{"formula": "AgI", "sg": "P63/mmc", "xc": "r2SCAN+D4", "exfoliation energy (E_exf) [meV/Å^2]": 18.0}
{"formula": "NH4I7", "sg": "#160", "xc": "r²SCAN", "E_f [eV/atom]": -0.17}
{"formula": "CrRbS", "sg": "#129", "xc": "r²SCAN", "net magnetic moment μ [μB per atom]": 0.00}
{"formula": "KLiMg2H6", "sg": "P-31m", "xc": "PBEsol, fully quasi-harmonic", "direction-averaged CLTE (PBEsol, full QHA, T = 300 K) [×10⁻⁶ K⁻¹]": 23.1}